First-principles data

the gas-phase dissociation InH(OMe) → InH + OCH3 by ωB97M-V//ωB97X-D3(BJ) (remark: not checked against measurements) => bond dissociation energy (BDE) at 0 K 1.76 eV
gas-phase dissociation BH3(SMe2) → BH3 + Me2S by r²SCAN-D4//ωB97X-D3(BJ) (remark: not checked against measurements) => bond dissociation energy (BDE) at 0 K 1.22 eV